- intermetallic La3In7 [Cmmm]: r²SCAN energy width of the hyperbolic regime 0.00 eV, chroma in the L*a*b* color space 4, L* value 87, CIELAB a* -1, CIELAB b* 4, lowest principal plasma energy 2.83 eV
- Fe5Ge2B [I4/mcm]: r²SCAN energy width of the hyperbolic regime 0.00 eV, chroma in the L*a*b* color space 5, L* value 79, CIELAB a* 1, CIELAB b* 5, lowest principal plasma energy 2.82 eV
- Ta5V [Cmmm]: r²SCAN energy width of the hyperbolic regime 0.00 eV, chroma in the L*a*b* color space 2, L* value 74.2, CIELAB a* 2, CIELAB b* 0.0, lowest principal plasma energy 4.93 eV
- Ti2CdC [P63/mmc]: r²SCAN energy width of the hyperbolic regime 0.00 eV, chroma in the L*a*b* color space 5, L* value 71, CIELAB a* 4, CIELAB b* -3, lowest principal plasma energy 2.00 eV
- Zr2GeTe [P63/mmc]: r²SCAN energy width of the hyperbolic regime 0.00 eV, chroma in the L*a*b* color space 3, L* value 72, CIELAB a* -3, CIELAB b* 2, lowest principal plasma energy 2.24 eV
- intermetallic LaPtGa3 [I-4m2]: r²SCAN energy width of the hyperbolic regime 0.00 eV, chroma in the L*a*b* color space 3, L* value 78, CIELAB a* -3, CIELAB b* 1, lowest principal plasma energy 4.89 eV
- antiperovskite La3AlN [Pm-3m]: r²SCAN energy width of the hyperbolic regime 0.00 eV, chroma in the L*a*b* color space 7, L* value 78, CIELAB a* 7, CIELAB b* 2, lowest principal plasma energy 3.29 eV
- intermetallic TmTa2Fe9 [R-3m]: r²SCAN energy width of the hyperbolic regime 0.00 eV, chroma in the L*a*b* color space 2, L* value 81, CIELAB a* -1, CIELAB b* 2, lowest principal plasma energy 2.32 eV
- ZrBi [Cmcm]: r²SCAN energy width of the hyperbolic regime 0.00 eV, chroma in the L*a*b* color space 4, L* value 76, CIELAB a* 0.00, CIELAB b* 4, lowest principal plasma energy 1.89 eV
- intermetallic Ti2Nb3Mo4 [P-3m1]: r²SCAN energy width of the hyperbolic regime 0.00 eV, chroma in the L*a*b* color space 1, L* value 81, CIELAB a* 1, CIELAB b* 1, lowest principal plasma energy 4.96 eV
- intermetallic NaLi6Cu6 [Immm]: r²SCAN energy width of the hyperbolic regime 0.00 eV, chroma in the L*a*b* color space 11, L* value 84, CIELAB a* 8, CIELAB b* 7, lowest principal plasma energy 4.35 eV
- intermetallic YPt2In [P63/mmc]: r²SCAN energy width of the hyperbolic regime 0.00 eV, chroma in the L*a*b* color space 6, L* value 76, CIELAB a* 1, CIELAB b* 6, lowest principal plasma energy 4.15 eV
- intermetallic ZrCu5 [F-43m]: r²SCAN energy width of the hyperbolic regime 0.00 eV, chroma in the L*a*b* color space 4, L* value 81, CIELAB a* 3, CIELAB b* 3, lowest principal plasma energy 4.07 eV
- intermetallic YPb2 [Cmcm]: r²SCAN energy width of the hyperbolic regime 0.00 eV, chroma in the L*a*b* color space 2, L* value 81, CIELAB a* 1, CIELAB b* 2, lowest principal plasma energy 4.40 eV
- MgTi3N4 (magnesium titanium nitride) [Cmmm]: r²SCAN energy width of the hyperbolic regime 0.00 eV, chroma in the L*a*b* color space 10, L* value 50.8, CIELAB a* 1, CIELAB b* -10, lowest principal plasma energy 4.97 eV
- Bi6TaO12 (bismuth tantalum oxide) [R-3]: r²SCAN energy width of the hyperbolic regime 0.15 eV, chroma in the L*a*b* color space 4, L* value 47, CIELAB a* -2, CIELAB b* -3, lowest principal plasma energy 0.94 eV